First-principles data

1. InYAl$_2$N$_4$ (indium yttrium aluminum nitride) (space group P3m1), biaxially strained by +3% in the (0001) plane, cell otherwise fixed: GW (G₀W₀@PBEsol) calculated E$_g$ 2.02 eV
2. BaPbTi$_2$O$_6$ (barium lead titanium oxide) (space group Amm2), uniaxial strain ε = +2.4% along [010]: HSE03 calculated E$_g$ 3.52 eV